Compound & Space group & Case & Theory & Remark & Result & observed \\
\hline
Ti$_3$TaIn$_2$C$_2$ & P3m1, trigonal & - & PBEsol & - & ΔE$_f$ -0.7 eV per atom & - \\
CuF3 & C2/m & -2.4% biaxial strain in the (001) plane, other dimensions held & HSE06+D3(BJ) & - & lowest zone-centre optic mode frequency (negative when imaginary) 175.0 cm^-1 & - \\
BSe & R$\bar{3}$m, rhombohedral & +2% equibiaxial strain in (0001) & LDA & - & energy difference ΔE with respect to the unstrained lattice 10.50 meV per atom; average in-plane stress (tensile positive) 5.313 GPa & - \\
Rh2IrAl3 & P4/mmm & - & LAK & - & ΔE$_f$ -1.1 eV per atom & - \\
AuCuIn$_4$ & I422, tetragonal & - & PBEsol & - & compression modulus 78 GPa & - \\
Y2CuZn & P4/mmm & - & PBEsol & - & ΔE$_f$ -0.3 eV per atom & - \\
Si2Sb2Te3Se3 & P1 & - & r²SCAN & - & harmonic mean of the directional hole effective masses 0.719 m0 & - \\
GeGaSbS & P3m1 & - & SevenNet-0+D3(BJ) (machine-learned potential) & - & highest Gamma-point phonon wavenumber of the calculated cell 289.8 cm^-1 & - \\
LaNaSSe$_2$Sr & No. 63 & - & PBEsol & - & conduction-band effective mass 0.60 m0 & - \\
VMoO$_2$ & R$\bar{3}$m, rhombohedral & - & HSE06 & - & DOS near E$_F$ (about ±0.2 eV) 0.362 states/eV per atom; ⟨v$_F$⟩ 5.427 10⁵ m/s & - \\
CaPdAuAg & I$\bar{4}$m2, tetragonal & - & rev-vdW-DF2 & - & theoretical bandgap 0.0 eV & - \\
Sc3GaN4 & Pmmm & - & r²SCAN & - & unit-cell parameter a 3.145 angstrom; b 4.485 angstrom; length of lattice vector c 6.245 angstrom; volumetric mass density 4.912 g/cm^3; mean NN distance 2.201 angstrom; shortest Sc–X distance (X in the first shell) 2.194 angstrom & - \\
KNaCa$_2$Br$_6$ & R3, rhombohedral & - & r²SCAN & without LO-TO splitting & highest optical phonon frequency at Γ 203 cm^-1 & - \\
LuMn$_2$O$_6$ & P$\bar{3}$1m, trigonal & - & HSE06 & - & net spin moment 0.6 μ_B/atom & - \\
SiF$_4$ & I$\bar{4}$3m, cubic & under an applied pressure of 2 GPa & HSE06+BSE & - & E$_b$^exc of the direct-exciton ground state 3.407 eV; energy of the first bright exciton 8.592 eV; n$_{BSE}$(589 nm) 1.389 & - \\
PdAl & P2$_1$3, cubic & - & rSCAN & doubtful: it includes the strain energy of another functional's geometry & ΔE$_f$ -0.9 eV per atom & PdAl (phase not stated): formation enthalpy = -185 kJ/mol \\
SrNi$_2$As$_2$ & I4/mmm, tetragonal & - & optB88-vdW & - & DOS near E$_F$ (about ±0.2 eV) 0.624 states/eV per atom & - \\
MgCdSeS & I4$_1$md, tetragonal & - & mBJ & - & theoretical bandgap 1.6 eV & - \\
Zr$_2$Co$_2$BiSb & P$\bar{4}$m2, tetragonal & m/n superlattice, m = 1, n = 1 & RS-DDH & - & theoretical bandgap 1.3 eV & - \\
MgTiO$_3$ & Pnma, orthorhombic & using the MgSiO$_3$ cell parameters & r2SCAN0+SOC & - & theoretical smallest valence-to-conduction band gap at the same k-point 5.354 eV & unstrained MgTiO3 (R-3): band gap = 3.7 eV (298 K) \\
Ti3Os & Immm & - & HSEsol & - & theoretical bandgap 0.0 eV & - \\
Ta$_2$NbIr & P4$_2$/mmc, tetragonal & - & r²SCAN & - & theoretical bandgap 0.0 eV & - \\
Al$_3$BN$_2$As$_2$ & Cm, monoclinic & - & PET-MAD-S 1.6 (machine-learned potential) & without LO-TO splitting & highest optical phonon frequency at Γ 753 cm^-1 & - \\
ZnTe & R3m & - & optB86b-vdW+U & - & theoretical bandgap 1.5 eV & ZnTe (cubic, F-43m): band gap = 2.2 eV (298 K) \\
AuLi & Pmma, orthorhombic & - & PBEsol+D3(BJ) & doubtful & DOS near E$_F$ (about ±0.4 eV) 0.240 states/eV per atom & - \\
AgTaS$_3$ & Cmcm, orthorhombic & - & PET-OMat-S (machine-learned potential) & - & ΔE$_f$ -0.7 eV per atom & - \\
CsZnInBr$_5$Cl & P1, triclinic & - & PBEsol & - & conduction-band effective mass 0.56 m0 & - \\
Hg$_3$Mg$_4$Se$_7$ & R3, rhombohedral & - & HSE06 & - & theoretical bandgap 1.8 eV & - \\
RbSrMg$_4$ & F$\bar{4}$3m, cubic & - & WC & - & ΔE$_f$ 0.0 eV per atom & - \\
Sr2PtZnN & P4/mmm & - & HSE06 & - & lowest zone-centre optic mode frequency (negative when imaginary) 50.65 cm^-1 & - \\
Zn$_4$S$_2$SeTe & I$\bar{4}$, tetragonal & - & optB88-vdW & - & theoretical smallest valence-to-conduction band gap at the same k-point 1.285 eV & - \\
La$_4$S$_2$TeSeH$_4$ & C2/m, monoclinic & - & LDA & doubtful: it includes the strain energy of another functional's geometry & excess enthalpy over a mechanical mixture of P$\bar{3}$m1 La$_2$STeH$_2$ and P$\bar{3}$m1 La$_2$SSeH$_2$ 11.21 meV per atom & - \\